PBEsol (partly with r²SCAN force constants) + T-matrix and Boltzmann transport run on β-Ga2O3 [C2/m], P on Ga's site, tetrahedral Ga site, charge +2, no free-carrier scattering, 1e20 defects/cm³ (remark: the same calculation in r2SCAN missed its lab check on dopants that give free carriers; the defect's scattering is probably a little low; the longest shear waves are probably too slow) finished: mean defect-induced phonon scattering rate at 1 THz = 0.52 ns⁻¹
r²SCAN + T-matrix and Boltzmann transport run on w-aluminum nitride, P interstitial defect, charge state -1, free-carrier scattering neglected, defect concentration 1 × 10²⁰ cm⁻³ (remark: this method missed its lab check on dopants that give free carriers; the defect's scattering is probably a little low) finished: mean defect-induced phonon scattering rate at 2 THz = 17 ns⁻¹, mean defect-induced phonon scattering rate at 3 THz = 260 ns⁻¹, mean defect-induced phonon scattering rate at 4 THz = 160 ns⁻¹, mean defect-induced phonon scattering rate at 6 THz = 180 ns⁻¹, mean defect-induced phonon scattering rate at 8 THz = 170 ns⁻¹, mean defect-induced phonon scattering rate at 12 THz = 170 ns⁻¹